DFT results

Compound & Space group & System & Method & Remark & Hole effective mass (harmonic mean over directions) [m₀] \\
\hline
Hg4KRbCs6P4 & #8 & - & PBEsol & doubtful & 1.508 \\
Ba3SnO4 (barium tin oxide) & #38 & - & LDA & - & 0.679 \\
AgCuN2C2O2 & #2 & ordering with P-1 symmetry, 100% of pairs unlike & LDA & - & 1.381 \\
NbTa2SbO10 & #6 & under biaxial strain of +1.5% in the (010) plane & PBEsol & doubtful & 5.007 \\